Within PBEsol, the (10-10) surface of Ca2Cu3Zn [P63/mmc] (4.6 Å film) is found to have a work function Φ of 2.62 eV. Within r2SCAN, the (101) surface of Hf2MnB2 [P4/mbm] (4.4 Å film) is found to have a work function Φ of 3.58 eV. Within PBEsol, the (001) BiInAg surface [Immm] (t_film = 5.9 Å) (remark: doubtful) is found to have a work function Φ of 4.17 eV. Within rev-vdW-DF2, the (112̄0) ScO surface [R3̄m] (t_film = 13.1 Å) is found to have a work function Φ of 2.95 eV.